Calculated properties

[HSE06] melilite-type Ba2MgGe2O7, Cl_O (next to 1 Ge), 1 in 14: calculated widest DOS gap near the Fermi level EF = 3.224 eV, calculated energy gap between occupied and unoccupied states = 1.254 eV, total spin magnetic moment of the cell = 1 Bohr magnetons, largest local spin magnetic moment μ_spin = 0.141 Bohr magnetons
[r2SCAN] rhombohedral BaAl2B2O7 (R32, rhombohedral): density = 3.022 g/cm³, avg. NN distance rNN = 1.564 Å, lattice parameter a = 5.028 Å, unit-cell parameter c = 24.46 Å, average distance between Al and its 4 nearest neighbours = 1.745 Å; vs experiment: a = 5.001, c = 24.387 Å (single crystal)
[r2SCAN+D3(BJ)-ATM] tetragonal PdAuIn4 (P4/mmm, tetragonal), B_i^{0}, 24-atom cell, from the pure elements: E_form = 2.9 eV
[GAM] hexagonal CaVGe3 (P6_3/mmc, hexagonal): mean density of states in a window of roughly ±0.2 eV centred on EF = 0.437 states/eV per atom
[r2SCAN] Ta5WRu4 (P4/mmm), (110) surface, 4.5 Å film: avg. NN distance rNN = 2.557 Å, slab thickness between the outermost nuclei = 2.174 Å, smallest interatomic separation = 2.515 Å
[r2SCAN] monoclinic Ga3AlN3As (Pm, monoclinic), In_Ga (site 4 of 6), 1 in 12: substitutional energy = 0.1 eV
[MS-PBEl] monoclinic TiNb10(001) surface (C2/m, monoclinic), 18.5 Å film: work function Φ = 3.6 eV
[PBEsol] rhombohedral Ni3ZnO7 (R-3, rhombohedral), S_O (next to 3 Ni), 1 in 28: substitutional energy = 1.2 eV